Simulation summary

Calculations on Sn 5-atom cluster on dimerized Si(100)-(2×1) carrying a single H on every dimer atom (most stable structure located, not reacted with the substrate) with rev-vdW-DF2 (remark: the same calculation in r2SCAN+rVV10 missed its lab check; rests on an intact structure that is metastable against reacting with the surface; the program warned about an electronic state) yield a binding energy per atom against free atoms (positive if bound) of 2.58 eV.